Computed values

We ran GGA-PBEsol on neutral antimony on the indium site (site 1 of 3) in In3Ga4AlSb8 in Cm, #8 (48-atom cell, chemical potentials of the pure elements) (remark: doubtful) and found that its formation energy is 1.27 eV.

When the (100) facet of V3W2Mo3 in Immm, #71 (4.6 Å thick) is calculated with r²SCAN, the mean distance to the nearest neighbour is 2.499 Å, the distance between the film's outermost nuclei is 3.101 Å and the shortest distance between two atoms is 2.391 Å.